At the GGA-PBEsol level, a neutral Si-site vacancy ($\mathrm{V_{Si}}$) (next to 4 Sn) in ordered Sn$_{0.6}$Si$_{0.4}$ [R-3m, #166] (simulation box of 30 atoms) shows a D(E) averaged from about 0.4 eV below to about 0.4 eV above E$_{F}$ of 0.229 states/eV per atom.

At the optB88-vdW level, ordered Si$_{1.5}$Sn$_{0.25}$Ge$_{0.25}$C [P1, #1] shows a D(E) averaged from about 0.4 eV below to about 0.4 eV above E$_{F}$ of 0.202 states/eV per atom.

According to GGA-PBE, Sn$_{2}$SiGe$_{3}$ [P3m1, #156] has a D(E) averaged from about 0.4 eV below to about 0.4 eV above E$_{F}$ of 0.087 states/eV per atom.

At the PBE+D3(BJ) level, a neutral Se interstitial in NbWSe4 [P-6m2] (54-atom cell) shows a D(E) averaged from about 0.4 eV below to about 0.4 eV above E$_{F}$ of 0.303 states/eV per atom.

At the PW91 level, a W-on-Mo substitution ($\mathrm{W_{Mo}}$) in molybdenum hemicarbide (Mo$_{2}$C) [Pbcn, #60] (6.25% W-doped) shows a D(E) averaged from about 0.4 eV below to about 0.4 eV above E$_{F}$ of 0.545 states/eV per atom.

At the LDA level, neutral Ni on the Fe site ($\mathrm{Ni_{Fe}}$) in NiFe [R-3m, #166] (simulation box of 32 atoms) shows a D(E) averaged from about 0.4 eV below to about 0.4 eV above E$_{F}$ of 1.268 states/eV per atom, a spin polarisation near the Fermi level of -27.01 %, a net spin magnetization integrated over the cell of 45.81 Bohr magnetons and a highest spin magnetic moment among all atomic sites of 2.281 Bohr magnetons.

At the WC level, AuBe5-type LuCu$_{5}$ shows a D(E) averaged from about 0.4 eV below to about 0.4 eV above E$_{F}$ of 0.480 states/eV per atom.

At the optB88-vdW level, a neutral Mo vacancy in WMoN2 [P3m1] (under +1% of biaxial strain in the (0001) plane, 36-atom cell) shows a D(E) averaged from about 0.4 eV below to about 0.4 eV above E$_{F}$ of 0.472 states/eV per atom.

According to GGA-PBEsol, Co$_{2}$Ir$_{7}$Ag$_{2}$Cu [Pm, #6] has a D(E) averaged from about 0.4 eV below to about 0.4 eV above E$_{F}$ of 1.029 states/eV per atom, a spin polarisation near the Fermi level of -0.18 %, a highest spin magnetic moment among all atomic sites of 1.557 Bohr magnetons and a ΔE$_{mix}$ vs. Pm Co$_{9}$Ag$_{2}$Cu and Pm Ir$_{9}$Ag$_{2}$Cu of -12.78 meV/atom.

According to GGA-PBEsol, ZrVN2 [P-3m1] (under -4.5% of biaxial strain in the (0001) plane (on the ordered crystal's own axes)) has a D(E) averaged from about 0.4 eV below to about 0.4 eV above E$_{F}$ of 0.530 states/eV per atom.

At the r²SCAN level, Fe$_{7}$CoNi$_{6}$ [P4/mmm, #123] shows a D(E) averaged from about 0.4 eV below to about 0.4 eV above E$_{F}$ of 0.616 states/eV per atom, a spin polarisation near the Fermi level of -58.88 % and a highest spin magnetic moment among all atomic sites of 2.863 Bohr magnetons.

At the r²SCAN level, a Fe-on-Ni substitution ($\mathrm{Fe_{Ni}}$) in CoPt$_{2}$NiAl$_{4}$ [Amm2, #38] (at a (001) biaxial strain of +1.5% (ordered structure's axes), site fraction 1/4) shows a D(E) averaged from about 0.4 eV below to about 0.4 eV above E$_{F}$ of 0.345 states/eV per atom, a spin polarisation near the Fermi level of -10.55 %, a net spin magnetization integrated over the cell of 7.253 Bohr magnetons and a highest spin magnetic moment among all atomic sites of 1.584 Bohr magnetons.

At the TPSS level, pyrite-type palladium diarsenide shows a D(E) averaged from about 0.4 eV below to about 0.4 eV above E$_{F}$ of 0.260 states/eV per atom.

According to optB88-vdW, Pb substituting for Al in ScAl2As3 [P-6m2] (25% Pb) has a D(E) averaged from about 0.4 eV below to about 0.4 eV above E$_{F}$ of 0.386 states/eV per atom.

At the PBE+D3(BJ) level, V substituting for Nb in NbWS2Se2 [P-6m2] (1 in 4) shows a D(E) averaged from about 0.4 eV below to about 0.4 eV above E$_{F}$ of 0.359 states/eV per atom, a spin polarisation near the Fermi level of -4.26 %, a net spin magnetization integrated over the cell of 1.931 Bohr magnetons and a highest spin magnetic moment among all atomic sites of 0.845 Bohr magnetons.

According to LDA, B2 LuIr [Pm-3m] (remark: doubtful: the average over energy may be far from the value at the Fermi level itself, and can even change the other way) has a D(E) averaged from about 0.4 eV below to about 0.4 eV above E$_{F}$ of 0.379 states/eV per atom.